DFT results

[ωB97M-V/SMD//B3LYP-D4 with no outer waters] Cu(C3H3NS)(H2O)3⁺ (aq), distorted tetrahedral, singlet, ligand bound by 1 ring N; ligand, in any protonation state: thiazole: energy of the highest occupied molecular orbital = -8.563 eV, E_LUMO (possibly a diffuse state) = 0.498 eV, ΔG_solv (implicit solvent) = -246.7 kJ/mol, dipole moment in the center-of-mass frame = 4.84 D
[RPBE//rev-vdW-DF2] the reaction NH2* → NH* + H* on Si-terminated hexagonal MoSi2(10-11) (remark: not checked against measurements): ΔE of reaction with adsorbates at infinite separation = 0.23 eV